1. rutile cell of 8 TiO2 formula units with 1 Ti replaced with Mg and 1 O atom removed, lowest arrangement found, (110) film clamped to the lattice of RuO2, space group P1: DD-PBE0 on r2SCAN+rVV10 geometries (remark: not checked against measurements; for one orientation of the dopants) calculated band gap 3.57 eV
2. amorphous Si3N4 with 4.3 NH2 and 4.3 NH per nm², reaction N-H* + WCl5 → N-WCl4* + HCl, 1.16 nm² cell: optB88-vdW//r2SCAN+rVV10 (remark: r2SCAN+rVV10 missed its lab check on barriers; its edge-sharing tetrahedra may be unusually reactive; one patch of a glass that a learned potential made; other bonds change too; the slab has a lower form) transition-state energy (relative to the separated reactants) -1.49 eV
3. the Σ9 (114)[1-10] symmetric tilt grain boundary in bcc V: r2SCAN meta-GGA (remark: this method missed its lab check) grain boundary energy 1.226 J/m², excess volume per area 0.21 Å
4. near-interface oxygen vacancy in a-ZrO2/a-Al2O3, 5.4 Å into the amorphous ZrO2 from interface 1, total charge +1, reaction: H in the O vacancy → the vacancy + H on a nearby anion: r2SCAN meta-GGA (remark: one path at one site in one model; only H's modes are counted; not checked against measurements) zero-point correction to the forward barrier (with hydrogen) -0.044 eV, zero-point correction to the forward barrier (with deuterium) -0.031 eV, zero-point correction to the reverse barrier (with hydrogen) -0.132 eV, zero-point correction to the reverse barrier (with deuterium) -0.094 eV, zero-point correction to the reaction energy (with hydrogen) 0.088 eV, zero-point correction to the reaction energy (with deuterium) 0.062 eV
5. Pt(MeCp)Me3 adsorbed on bare C54-TiSi2(001), coverage 0.64 per nm², reacted: split into PtC3H9 (on Si and Ti) and C6H7 (on Ti), 5 Pt-C bonds opened: rev-vdW-DF2 (remark: not checked against measurements; the thin slab distorts; the surface is metastable, as it has a lower form; other products may be lower) reactive adsorption energy from the gas (negative if exothermic) -4.88 eV
6. VN (space group P-6m2), dissolved W, rich limits set by the pure elements or spontaneous vacancies, ignoring other compounds: r2SCAN meta-GGA (remark: this method missed its lab check) equilibrium activation energy of diffusion by V vacancies, from its most stable site (V-rich) 7.97 eV, equilibrium activation energy of diffusion by V vacancies, from its most stable site (N-rich) 5.26 eV
7. atomic H adsorbed on θ-TaN(0001), with a full layer of NH in the places of the next N, coverage 1.12 per nm²: r2SCAN+rVV10 (remark: not checked against measurements; an idealized termination) adsorption energy (negative if bound) -2.46 eV, adsorption energy (against half a free H2 molecule) -0.13 eV
8. bare TiN(100) surface, reaction W(CO)6 → W(CO)5* + CO* at a full inhibitor layer of butanethiol (bound by BuSH → C4H9S* + ½ H2; 5.6 per nm²), 1.78 nm² cell: optB88-vdW//r2SCAN+rVV10 (remark: not checked against measurements; from a constrained structure, not a true saddle; its electronic state is in doubt; the inhibitors move aside, over an unknown barrier; the reference layer relaxed to a lower form) activation barrier (from the adsorbed state) 5.63 eV
9. trigonal Te (space group P3121), interstitial Cu atom (Cu(i)): r2SCAN+rVV10 with HSE06 band edges + a hydrogenic model with r2SCAN's band mass (remark: an unsure finite-size correction; a lower state may be missing; spin-orbit coupling matters here, and is left out; less sure for a partly filled d or f shell; this method missed its lab check) transition level above valence band (+1/0) 0.61 eV, transition level below conduction band (+1/0) 0.00 eV
10. reaction Al(CH3)2Cl* → Al(CH3)2* + Cl* on Al-terminated θ-CuAl2(001) precovered with 2.2 acac per nm², 1.83 nm² cell, acac: acetylacetonate: rev-vdW-DF2 (remark: the layer has a lower arrangement that the search missed; the saddle has no imaginary mode on a rigid slab; the surface itself rearranges) Al-Cl distance in the transition state (breaking bond) 3.23 Å, net Bader charge on the adsorbate in the transition state -0.28 e, zero-point correction to the forward barrier -0.02 eV
11. β-Ga2O3, As replacing O (As(O)), on the O site with 3 Ga neighbours at a mean 1.87 Å, net spin 0 μB at charge +1 and 1 μB at charge 0, in a metastable form at charge 0: HSE06 hybrid DFT (remark: one charge is never the lowest (negative U); such values missed their lab check) relaxation energy (charge +1, from the geometry of charge 0) 1.76 eV, Huang Rhys factor (charge +1, from the geometry of charge 0) 33, effective phonon energy (charge +1, along the +1/0 configuration coordinate) 50 meV, effective phonon energy (charge 0, along the +1/0 configuration coordinate) 31 meV
12. AlN(10-10) surface with each top-layer Al capped by one NH2 and each top-layer N by one H, band of the bend of NH bonded to three Al (the higher in wavenumber of 2 such; one mode per cell) at the reacting site before the step N-H* + MoO2Cl2 → N-MoO2Cl* + HCl, 0.9 nm² cell: rev-vdW-DF2 harmonic wavenumber 993 cm-1
13. Si2N2O (space group Cmc21), N on O's site next to interstitial H, charge +1, spin 1/2, about Cs symmetry, nucleus: Si with 4 N at 1.70 to 1.78 Å, 1.78 Å from the atom with the most spin, mean of 2 alike: HSE06 hybrid DFT (remark: the isotropic part lacks core polarization) principal ²⁹Si hyperfine value (smallest in size) 26.9 MHz, principal ²⁹Si hyperfine value (middle in size) 28.0 MHz, principal ²⁹Si hyperfine value (largest in size) 28.6 MHz
14. Ge-I, interstitial H atom (H(i)), in its lowest form at each charge: HSE06 hybrid DFT change in formation energy at a hydrostatic volume change of -1.5% (charge +1, Fermi level at the valence band top) 86 meV, change in formation energy at a hydrostatic volume change of +1.5% (charge +1, Fermi level at the valence band top) -83 meV, change in formation energy at -2% biaxial strain in the (001) plane in the most favourable orientation (charge +1, Fermi level at the valence band top) 248 meV, change in formation energy at +2% biaxial strain in the (001) plane in the most favourable orientation (charge +1, Fermi level at the valence band top) 31 meV, change in formation energy at -1% strain under uniaxial stress along [110] in the most favourable orientation (charge +1, Fermi level at the valence band top) 90 meV, change in formation energy at +1% strain under uniaxial stress along [110] in the most favourable orientation (charge +1, Fermi level at the valence band top) -7 meV
15. IrYGe2 (space group Immm), r2SCAN structure, axes a < b < c: r2SCAN+SOC + Boltzmann transport with a constant relaxation time (remark: the same calculation in r2SCAN missed its lab check on Hall coefficients for a constant mean free path; so anisotropic that a polycrystal's value can lie far from the mean) ordinary weak-field Hall coefficient at 295 K (negative if electron-like) (field along a) -22.1 ×10⁻¹⁰ m³/C, ordinary weak-field Hall coefficient at 295 K (negative if electron-like) (field along b) 5.71 ×10⁻¹⁰ m³/C, ordinary weak-field Hall coefficient at 295 K (negative if electron-like) (field along c) 4.42 ×10⁻¹⁰ m³/C, ordinary weak-field Hall coefficient at 295 K (negative if electron-like) (averaged over directions) -4.00 ×10⁻¹⁰ m³/C
16. amorphous In-Ga-Zn oxide (In:Ga:Zn = 1:4:1), O atom (bonded to 2 In and 1 Ga; 2.62 Å from the defect) at an O vacancy holding one H (charge -1; as H on metal; the missing O was bonded to 1 In and 2 Ga; nearest metals Ga at 1.4 Å, In at 1.9 Å, Ga at 2.1 Å, In at 3.4 Å and Ga at 3.5 Å): LAK on r2SCAN geometries (remark: such values missed their lab check; a learned potential made the glass; metals trap two of the electrons, and in HSE06 such forms are almost never as stable as charge +1) quadrupole coupling C_Q of ¹⁷O 4.76 MHz
17. clean W(110) surface, C atom (bonded to 2 C and S, and to W of the surface) of intact adsorbed PhSH, coverage 0.88 per nm²: RPBE ΔSCF on r2SCAN+rVV10 geometries (remark: not checked against measurements; at best metastable, as a reacted form is lower) core-level C 1s binding-energy shift (relative to C bonded to 2 C and S in gaseous PhSH, after adding the adsorbate-free surface's work function) -1.64 eV
18. gaseous SbFCl, name: chlorofluoroantimony: binary-encounter-Bethe (BEB) theory on Hartree-Fock orbitals with an ωB97M-V threshold (remark: not checked against measurements) electron-impact ionization rate coefficient (Maxwellian electrons, kT = 2 eV) 2.8e-16 m³/s, electron-impact ionization rate coefficient (Maxwellian electrons, kT = 3 eV) 2e-15 m³/s, electron-impact ionization rate coefficient (Maxwellian electrons, kT = 5 eV) 1.2e-14 m³/s, electron-impact ionization rate coefficient (Maxwellian electrons, kT = 10 eV) 5.7e-14 m³/s
19. amorphous In-Ga-Zn oxide (In:Ga:Zn = 2:2:1), O atom (bonded to 1 In, 2 Ga and 1 Zn at 1.93 to 2.18 Å), defect-free, quenched sample 3: HSE06 on r2SCAN geometries (remark: such values missed their lab check; a learned potential made the glass) quadrupole coupling C_Q of ¹⁷O 3.31 MHz
20. antipolar orthorhombic (Pbca) Hf0.5Zr0.5O2 doped with 9.38 cat.% Si, stress-free, one quasi-random Zr15Hf14Si3O64 cell: r2SCAN+rVV10 (remark: not checked against measurements) energy relative to the polar Pca21 phase 23.0 meV per formula unit
21. Mo at an W site in a-W4N, mean over sites: PBEsol on r2SCAN geometries (remark: not checked against measurements; a learned potential made the glass; sites were chosen for an easy hop of the host's atom) barrier to hop into a neighbouring W vacancy 0.56 eV
22. monoclinic ZrO2 (space group P21/c), Rh on Zr's site, net spin 1 μB at charge -4 and 0 μB at charge -5, in a metastable form at charge -4: HISS (remark: one charge is never the lowest (negative U); it has rearranged away from the named sites; a lower electronic state was found; the host also self-traps holes; such values missed their lab check) vertical emission energy if radiative (hole capture at charge -5) 4.21 eV
23. monoclinic HfO2 (space group P21/c), interstitial C, net spin 1 μB at charge +3 and 0 μB at charge +2, in a metastable form at charge +3: r2SCAN meta-GGA (remark: one charge is never the lowest (negative U); from an extrapolated curve; such barriers missed their lab check, and real ones can be far lower) Marcus capture barrier (electron capture at charge +3) 2.03 eV
24. NiAl (space group Pm-3m), Ti on Al's site at the antiphase boundary on (110), with a shift of 1/2[1-11], after sliding sideways from the ideal structure: r2SCAN meta-GGA Bader charge of Ti (on the site nearest the fault plane) 1.34 e, distance from Ti to its nearest atom (on the site nearest the fault plane) 2.463 Å, Bader charge of Ti (far from the fault) 1.40 e, distance from Ti to its nearest atom (far from the fault) 2.485 Å, relaxation volume (far from the fault) 3.5 Å³
25. Sr-doped polar orthorhombic ZrO2 (Pca2₁) with Sr on 3.12% of cation sites and charge-compensating vacancies on 1.56% of O sites, (111) film at -2% biaxial strain, one quasi-random Zr31SrO63 cell, uniform polarization reversal through the tetragonal structure: HSE06 on r2SCAN+rVV10 geometries calculated band gap (at the transition state) 5.12 eV
26. thermal ALD of Ru on Ru(0001) from Ru(tmm)(CO)3, then NH3, then H2, doses: 10 Pa for 2 s then 100 Pa for 10 s then 100 Pa for 10 s, with 5 s purges, tmm: trimethylenemethane: a mean-field microkinetic model on r2SCAN+rVV10//rev-vdW-DF2 (worse than guessing on published processes) (remark: this model missed its lab check; the model has no sink for the precursor's carbon, so any that stays limits growth; no growth of Ru, with solid C favoured; that may be false, as this functional puts deposition too far uphill; not yet steady) net Ru growth per cycle (100 °C) 0.10 atoms/nm²
27. amorphous TiO2 with 4.1 OH/nm², reaction O-[C3H9Si]* + Ru(EtCp)2 → O-Ru(EtCp)* + [C3H9Si]EtCp (Ru(EtCp)2 = bis(ethylcyclopentadienyl)ruthenium) at a full inhibitor layer of (dimethylamino)trimethylsilane (bound by SiMe3(NMe2) + H* → SiC3H9* + C2H7N; 3.4 per nm²), less one molecule per cell,, 1.46 nm² cell, gas at 10 Pa: transition-state theory on HSE06-D3(BJ)//r2SCAN+rVV10 (remark: not checked against measurements; one patch of a glass that a learned potential made; with estimated vibrations) log10 of the net rate per site in s⁻¹, ignoring competing reactions (150 °C) -42.3, log10 of the net rate per site in s⁻¹, ignoring competing reactions (250 °C) -34.6, log10 of the net rate per site in s⁻¹, ignoring competing reactions (350 °C) -29.3
28. underdense amorphous InGaZnO4 of density 4.75 g/cm³, O atom (bonded to 2 In and 1 Ga; 3.61 Å from the defect) at an O vacancy holding one H (charge +1; as H on metal; the missing O was bonded to 2 In and 1 Zn; nearest metals In at 1.7 Å, In at 2.4 Å, Ga at 3.1 Å, Zn at 3.3 Å and In at 3.6 Å): r2SCAN meta-GGA (remark: not checked against measurements; a learned potential made the glass; without the cell's charged background, about 0.2 eV higher per unit of positive charge; with the core hole its sign may differ) initial-state O 1s binding-energy shift (relative to its element's mean in the defect-free film) -0.06 eV, initial-state O 1s binding-energy shift (relative to the same atom without the defect) -0.56 eV
29. otherwise clean Si(001)-2×1 under +3.0% in-plane strain, reaction SiH2Cl* → SiH2* + Cl* (decomposition of an adsorbed fragment; the group's Cl moves to a surface Si atom that is three or more bonds from its site, and its Si atom bonds to a surface Si atom that is two bonds from its site) at the two atoms of one dimer (Si-SiH2Cl and Si-Cl), 2.51 nm² cell: r2SCAN+rVV10 (remark: a bare dimer is flat rather than buckled in some state; on this stretched face a flat dimer may be lower) Cl-Si distance at the transition state (a bond that the reaction forms) 2.28 Å, Si-Si distance at the transition state (a bond that the reaction forms) 3.18 Å, Si-Cl distance at the transition state (a bond that the reaction breaks) 2.61 Å, lower bound on the transition state's imaginary frequency 195 cm-1
30. the reaction cyclo[C(CH3)(SiCl)CHCHCHCH]* → (MeCp)* + SiCl* on Si-terminated PtSi(011) (axes b < a < c): rev-vdW-DF2 (remark: this method missed its lab check; the surface itself rearranges; no saddle, as the path falls straight to the products) energy of the proposed path's top above the adsorbed reactant 0.69 eV
31. gas-phase dissociation FeCp(SiH3)(CO) → Fe(SiH3)(CO) + Cp: ωB97M-V//ωB97X-D3(BJ) (remark: not checked against measurements) bond dissociation energy at 0 K 3.13 eV
32. gaseous WO2Br, name: bromodioxotungsten: PBE0-D3(BJ)//ωB97X-D3(BJ) (remark: not checked against measurements) vertical ionization energy 9.91 eV, adiabatic ionization energy 9.32 eV, vertical electron affinity 2.29 eV, adiabatic electron affinity 2.44 eV, anion vertical detachment energy 2.56 eV